{"compound": "SrYZn2Ga2", "space_group": "P-3m1", "system": "neutral Ga-on-Zn antisite, 24-atom cell", "method": "r²SCAN", "DOS within ~0.4 eV of E_F [states/eV per atom]": 0.349}
{"compound": "In5GaTe4Se2", "space_group": "No. 156", "system": "neutral Se vacancy (next to 6 In), 36-atom cell", "method": "r2SCAN+SOC", "DOS within ~0.4 eV of E_F [states/eV per atom]": 0.316}
{"compound": "TiSn2TaS8", "space_group": "No. 10", "system": "two-dimensional crystal, 3 layers", "method": "HSE06+D3(BJ)", "calculated VBM–CBM gap [eV]": 0.00}
{"compound": "TlScO2", "space_group": "No. 46", "method": "GGA-PBEsol", "calculated VBM–CBM gap [eV]": 2.54}
{"compound": "Ni2Mo3O8", "space_group": "No. 186", "system": "substitutional Fe impurity at the Ni site (4-fold site), 1 in 4", "method": "GGA-PBEsol", "remark": "doubtful: a label or description may not fit the structure that was computed", "DOS within ~0.4 eV of E_F [states/eV per atom]": 0.357, "spin polarization near E_F [%]": -56.09, "cell spin magnetic moment [Bohr magnetons]": 9.999, "highest spin magnetic moment among all atomic sites [Bohr magnetons]": 3.609}
{"compound": "Al2NP", "space_group": "Cm", "method": "r²SCAN", "atomic volume [Å³ per atom]": 14.7}
{"compound": "LaSc2Rh9 (100) surface", "space_group": "No. 12", "system": "8.4 Å film", "method": "r²SCAN", "DOS within ~0.2 eV of E_F [states/eV per atom]": 0.912}
{"compound": "MgPdGa", "space_group": "P-62m", "method": "GGA-PBEsol", "E_form [eV/atom]": -0.59}
{"compound": "Nb5Mo4Al (110) surface", "space_group": "No. 123", "system": "6.9 Å film", "method": "MACE-MPA-0 (machine-learned potential)", "surface energy [J/m^2]": 2.29}
{"compound": "Cd2SnGeP4", "space_group": "No. 82", "method": "GGA-PBEsol", "electron band mass [m_0]": 0.06}
{"compound": "Sc2In2Al2GaN7", "space_group": "No. 8", "method": "GGA-PBEsol", "atomic volume [Å³ per atom]": 10.6}
{"compound": "K3ReC4N4O2", "space_group": "P-1", "system": "neutral O vacancy, 28-atom cell", "method": "PBEsol+SOC", "cell spin magnetic moment [Bohr magnetons]": 1.944, "highest spin magnetic moment among all atomic sites [Bohr magnetons]": 0.802, "highest atom-resolved orbital moment m_L in absolute value [Bohr magnetons]": 0.031}
{"compound": "BaFeS2O8", "space_group": "No. 147", "method": "HSE", "remark": "doubtful", "calculated widest band gap in the vicinity of the Fermi level [eV]": 3.917}
{"compound": "RbRuF6", "system": "(11-20)-cut slab, about 8 Å thick", "method": "GGA-PBEsol", "unit cell dimension a [Å]": 5.160, "b [Å]": 6.784, "mean distance to the closest neighbouring atom [Å]": 1.997, "separation of the outermost nuclei along the surface normal [Å]": 6.644}
{"compound": "AgZn4 (100) surface", "space_group": "No. 12", "system": "11.8 Å film", "method": "HSEsol", "remark": "doubtful: it includes the strain energy of another functional's geometry", "surface energy [J/m^2]": 0.82}
{"compound": "Ni3Cu", "space_group": "P4/mmm", "system": "(110) surface, 7.0 Å film", "method": "r2SCAN+rVV10", "DOS within ~0.2 eV of E_F [states/eV per atom]": 1.129, "spin polarization near E_F [%]": -73.93, "highest spin magnetic moment among all atomic sites [Bohr magnetons]": 0.874}
{"compound": "Sn3S4Se2", "system": "two-dimensional crystal", "method": "PBEsol+D3(BJ)", "ionization potential [eV]": 6.24}
{"compound": "Co2ZnAl3 (110) surface", "space_group": "No. 123", "system": "8.1 Å film", "method": "r2SCAN+rVV10", "calculated VBM–CBM gap [eV]": 0.00}
{"compound": "Li7NbO6", "space_group": "No. 146", "system": "neutral Nb self-interstitial, 28-atom cell", "method": "GGA-PBEsol", "cell spin magnetic moment [Bohr magnetons]": 1, "highest spin magnetic moment among all atomic sites [Bohr magnetons]": 0.373}
{"compound": "BeHg3S4", "space_group": "No. 121", "method": "r2SCAN+D3(BJ)", "electron band mass [m_0]": 0.11}
{"compound": "Zr2PtNiGe4", "space_group": "Pm", "system": "neutral Pt vacancy, 32-atom cell, from the pure elements", "method": "HSE", "remark": "doubtful: it includes the strain energy of another functional's geometry", "formation energy [eV]": 1.94}
{"compound": "CuGeAsS", "space_group": "R3m", "system": "Ga substituting for Ge, 1 in 13", "method": "PET-OMAD-S (machine-learned potential)", "substitutional energy [eV]": -0.67}
{"compound": "YTiNO2", "space_group": "I212121", "system": "neutral N vacancy, 40-atom cell, from the pure elements", "method": "r²SCAN", "formation energy [eV]": 3.37}
{"compound": "L12 VCo3 (111) surface", "system": "6.0 Å film", "method": "GGA-PBEsol", "remark": "doubtful", "DOS within ~0.2 eV of E_F [states/eV per atom]": 1.165, "spin polarization near E_F [%]": -68.23, "highest spin magnetic moment among all atomic sites [Bohr magnetons]": 1.156}